Simulation summary

compound	case	functional	remark	energy change on dissociation at 0 K [eV]
gas-phase dissociation RuCp(dmpd)⁺ → Ru(dmpd) + Cp⁺	dmpd: 2,4-dimethylpentadienyl	ωB97M-V//ωB97X-D3(BJ)	not checked against measurements	7.04
reaction PHF⁺(g) → PF(g) + H⁺(g)	-	ωB97M-V//ωB97X-D3(BJ)	not checked against measurements	7.33
the gas-phase dissociation MeNHNH2⁺ → CH3NNH2 + H⁺	parent molecule: methylhydrazine	ωB97M-V//ωB97X-D3(BJ)	not checked against measurements	9.26
the gas-phase dissociation Ru(acac)2(CO)⁺ → Ru(acac)2⁺ + CO	acac: acetylacetonato	ωB97M-V//ωB97X-D3(BJ)	not checked against measurements	1.12
H loss from AlHCl2⁺ to give AlCl2⁺ in the gas phase	-	ωB97M-V//ωB97X-D3(BJ)	not checked against measurements	0.22
I loss from AlClI⁺ to give AlCl⁺ in the gas phase	-	ωB97M-V//ωB97X-D3(BJ)	not checked against measurements	3.22
the gas-phase dissociation GaMe(NMe2)2⁻ → GaMe(NMe2)⁻ + NMe2	-	ωB97M-V//ωB97X-D3(BJ)	not checked against measurements; the ion is at best metastable	1.79
gas-phase unimolecular decomposition of the MnBr(CO)2 cation to the MnBr(CO) cation and neutral CO	-	ωB97M-V//ωB97X-D3(BJ)	not checked against measurements	0.80
gas-phase dissociation GaCpCl2⁺ (rearranged) → GaCl2⁺ + Cp	-	ωB97M-V//ωB97X-D3(BJ)	not checked against measurements	2.22
the gas-phase dissociation HiPr-amd⁺ → iPr-amd + H⁺	parent molecule: N,N'-diisopropylacetamidine	ωB97M-V//ωB97X-D3(BJ)	not checked against measurements	9.91
gas-phase dissociation GeEtCl⁻ → GeCl + C2H5⁻	-	ωB97M-V//ωB97X-D3(BJ)	not checked against measurements	3.80
the gas-phase dissociation CF3CH2OCF2CHF2⁺ → CHF2CFOCH2CF3 + F⁺	parent molecule: 1,1,2,2-tetrafluoroethyl 2,2,2-trifluoroethyl ether	ωB97M-V//ωB97X-D3(BJ)	not checked against measurements	11.63